{"compound": "clean TiN(100)", "system": "reaction Mo(CO)6 → Mo(CO)5* + CO* at a full inhibitor layer of methanesulfonic acid (bound by MeSO3H → CH3SO3* + ½ H2; 5.6 per nm²), 1.78 nm² cell, gas at 10 Pa", "method": "transition-state theory on optB88-vdW//r2SCAN+rVV10", "remark": "not checked against measurements; from a constrained structure, not a true saddle; its electronic state is in doubt; with estimated vibrations", "log10[k(250 °C)/s⁻¹] for the adsorbed precursor state reacting": -57.2}
{"compound": "amorphous HfO2 surface with an OH density of 6.7 nm⁻²", "system": "reaction Hf(NEtMe)4 → HfC12H32N4(H)* (in which the surface's O-H bond parts, with what it took from the surface in brackets; Hf(NEtMe)4 = tetrakis(ethylmethylamido)hafnium) at a full inhibitor layer of bis(dimethylamino)dimethylsilane (bound by SiMe2(NMe2)2 + H* → SiC4H12N* + C2H7N; 1.7 per nm²), 1.19 nm² cell, gas at 10 Pa", "method": "transition-state theory on ωB97M-V//r2SCAN+rVV10", "remark": "not checked against measurements; a product has no bond to the surface, and might desorb; one patch of a glass that a learned potential made; with estimated vibrations", "log10 of the backward rate constant (s⁻¹) at 250 °C": 10.9}
{"compound": "Ru(0001) with 1 ML of H in fcc hollow sites", "system": "inhibitor layer of butanethiol (bound by BuSH → C4H9S* + ½ H2), 1.57 nm² cell", "method": "RPBE//r2SCAN+rVV10", "remark": "r2SCAN+rVV10 missed its lab check on layers' densities and losses; the full layer is unfavourable at 200 °C and 100 Pa; this layer may not form", "full-layer coverage, until sites run out or further molecules gain over 0.5 eV less than the first [molecules per nm²]": 3.8}
{"compound": "clean (111) surface of copper", "system": "(cyclopentadienyl)tris(dimethylamido)hafnium adsorbed on a full inhibitor layer of butyltrihydroxysilane (bound by Si(nBu)(OH)3 → SiC4H11O3* + ½ H2; 5.4 per nm²), 1.48 nm² cell, gas at 10 Pa", "method": "transition-state theory on optB88-vdW//r2SCAN+rVV10", "remark": "not checked against measurements; the reference layer relaxed to a lower form; with estimated vibrations", "log10 of the equilibrium fractional coverage of the molecular (non-dissociated) precursor state at 250 °C, ignoring its reactions": -8.9}
{"compound": "clean (110) surface of tungsten", "system": "bis(ethylcyclopentadienyl)ruthenium adsorbed on a full inhibitor layer of aniline (bound by aniline → C6H6N* + ½ H2; 2.7 per nm²), less one molecule per cell,, 1.48 nm² cell, gas at 10 Pa", "method": "transition-state theory on rev-vdW-DF2//r2SCAN+rVV10", "remark": "not checked against measurements; with estimated vibrations", "log10 of the equilibrium fractional coverage of the molecular (non-dissociated) precursor state at 250 °C, ignoring its reactions": -6.2}
{"compound": "amorphous SiO2 with 4.1 OH per nm²", "system": "reaction C6H15Si* + H2O → C6H16OSi + H* at a full inhibitor layer of butyl(dimethylamino)dimethylsilane (bound by SiMe2(nBu)(NMe2) + H* → SiC6H15* + C2H7N; 2.1 per nm²), 1.45 nm² cell", "method": "r2SCAN+rVV10", "remark": "one patch of a glass that a learned potential made; the slab has a lower form", "Bader charge on the reacting Si atom in the transition state [e]": 2.99, "Bader charge on the reacting H atom in the transition state [e]": 0.67}
{"compound": "amorphous MoO3 with 4.1 OH per nm² (a model of molybdenum's native oxide), carrying the product of O-H* + MoO2(acac)2 → O-MoO2(acac)* + Hacac", "system": "H2 adsorbed, 1.46 nm² cell", "method": "r2SCAN+rVV10", "remark": "one patch of a glass that a learned potential made; the precursor's own reaction is doubtful", "change in surface dipole moment per simulation cell upon adsorption (positive when its positive end faces outward) [e Å]": 0.00, "ZPE correction to E_ads [eV]": 0.04, "harmonic entropy change of adsorption, ΔS_ads(250 °C, 1 bar) [J/(mol K)]": -63}
{"compound": "non-crystalline Si3N4 with areal densities of 4.3 F and 4.3 NH per square nanometre", "system": "bis(cyclopentadienyl)ruthenium adsorbed, 1.16 nm² cell, gas at 10 Pa", "method": "transition-state theory on optB88-vdW//r2SCAN+rVV10", "remark": "not checked against measurements; one patch of a glass that a learned potential made; the slab has a lower form", "log10 of the equilibrium fractional coverage of the molecular (non-dissociated) precursor state at 250 °C, ignoring its reactions": -5.9}
{"compound": "hydroxylated m-ZrO2(-111), bridging OH coverage 4.5 nm⁻²", "system": "reaction Si(nPr)(OMe)3 → Si(nPr)(OMe)2* + OMe* (with one of the surface's OH pulled off it and onto the Si; Si(nPr)(OMe)3 = trimethoxy(propyl)silane), 1.33 nm² cell, gas at 10 Pa", "method": "transition-state theory on rev-vdW-DF2//r2SCAN+rVV10", "remark": "this method missed its lab check on sticking probabilities; a higher saddle may lie on the way; includes a rearrangement of the surface; with estimated vibrations", "log10[k(250 °C)/s⁻¹] for the adsorbed precursor state reacting": 6.5}
{"compound": "Si(100) (2×1) reconstructed surface with every dimer atom capped by one H", "system": "reaction Si-H* + Ru(acac)2(CO)2 → Si-Ru(acac)(CO)2* + Hacac (Ru(acac)2(CO)2 = bis(acetylacetonato)dicarbonylruthenium), 2.36 nm² cell", "method": "HSE06-D3(BJ)//r2SCAN+rVV10", "remark": "r2SCAN+rVV10 missed its lab check on barriers; the saddle may be that of another motion", "reaction barrier from the adsorbed state [eV]": 1.55, "saddle-point energy relative to the isolated reactants [eV]": 0.85}
{"compound": "clean (110) surface of molybdenum", "system": "reaction [C6H5N]H* + Mo(MeCp)(CO)2(NO) → [C6H5N]Mo(CO)2(NO)* + MeCpH (Mo(MeCp)(CO)2(NO) = dicarbonyl(methylcyclopentadienyl)(nitrosyl)molybdenum) at a full inhibitor layer of aniline (bound by aniline → C6H6N* + ½ H2; 2.6 per nm²), 1.54 nm² cell", "method": "r2SCAN+rVV10", "remark": "not checked against measurements; from a constrained structure, not a true saddle; the true top may be higher", "saddle-point energy relative to the isolated reactants [eV]": 2.20, "reaction barrier from the adsorbed state [eV]": 2.95}
{"compound": "bare NiSi(010), in the setting Pnma, whose b is the shortest axis versus amorphous Si3N4 with 4.3 NH2 and 4.3 NH per nm²", "system": "initial uptake of MoF6 with no inhibitor, precursor at 10 Pa", "method": "transition-state theory on optB88-vdW//r2SCAN+rVV10 (no better than guessing on published processes)", "remark": "r2SCAN+rVV10 missed its lab check on sticking probabilities; first steps on ideal surfaces, not a film's selectivity; one patch of a glass that a learned potential made; the limits are for a further step that takes 1 s or no time; the slab has a lower form; this approach missed its lab check on selectivity; uptake on NiSi(010) may be too high", "lower end of the estimated range of log10 of the NiSi(010) versus Si3N4 uptake-rate ratio at 550 °C": 1.4, "log10 of the NiSi(010)/Si3N4 uptake rate ratio, upper limit, at 550 °C": 2.4}